{"compound": "hexagonal GaN (P63mc) with Bi substituting for 6.25% of the N atoms (2.7×10²¹ cm⁻³)", "system": "periodic array of neutral dopants, at the undoped r2SCAN lattice, no spin-orbit coupling", "method": "TASK on r²SCAN geometries", "remark": "not checked against measurements", "calculated mean Bi p-like gap-state energy above the VB edge [eV]": 0.88, "calculated Bi-p impurity band bottom relative to EV [eV]": -0.06, "calculated upper bound of the Bi p-derived gap state, referenced to the valence band edge [eV]": 1.49, "in-gap Bi p-level filling [%]": 100, "Bi share of the in-gap Bi p level [%]": 35}